Simulation summary

Compound; System; Functional; Remark; Result
freestanding Hf0.5Zr0.5O2 membrane with (101) faces and 6 cation layers, derived from the polar oIII polymorph (Pca2_1); [001] polar axis, Hf and Zr on alternating atomic planes, pristine surfaces; r2SCAN+rVV10; not checked against measurements; "average M–O_2c bond length on the positive polar face 2.01 Å; average Bader charge of O_2c on the P+ surface -1.27 e; average M–O_3c bond length on the positive polar face 2.13 Å; average Bader charge of O_3c on the P+ surface -1.33 e"
freestanding HfO2 membrane with (101) faces and 16 cation layers, derived from the polar oIII polymorph (Pca2_1); c as the polar axis, unpassivated, surface polarity assigned as cleaved; r2SCAN+rVV10; "not checked against measurements; the film left that phase as it relaxed, and what it became depends on the search; the phase may yet survive in DFT; a lower form may have been missed"; "average M–O_2c bond length on the positive polar face 2.01 Å; average Bader charge of O_2c on the P+ surface -1.28 e; average M–O_3c bond length on the positive polar face 2.12 Å; average Bader charge of O_3c on the P+ surface -1.33 e"
freestanding ZrO2 membrane with (111) faces and 5 cation layers, derived from the polar oIII polymorph (Pca2_1); uncapped clean surfaces, c-axis polar; r2SCAN+rVV10; not checked against measurements; "mean M–(μ_2-O) bond distance on the face with negative bound charge 2.00 Å; average Bader charge of O bonded to 2 cations at the negative polar face -1.25 e; mean M–(μ_3-O) bond distance on the face with negative bound charge 2.15 Å; average Bader charge of O bonded to 3 cations at the negative polar face -1.34 e; mean M–(μ_4-O) bond distance on the face with negative bound charge 2.21 Å; average Bader charge of O bonded to 4 cations at the negative polar face -1.34 e"
free-standing TiO2(110) thin film (rutile, P42/mnm, 2 cation layers); bare surfaces; r2SCAN+rVV10; not checked against measurements; "average bond length d_avg of surface O coordinated to 2 metal atoms 1.81 Å; average Bader charge of 2-fold coordinated surface O -1.02 e; average bond length d_avg of surface O coordinated to 3 metal atoms 1.98 Å; average Bader charge of 3-fold coordinated surface O -1.21 e"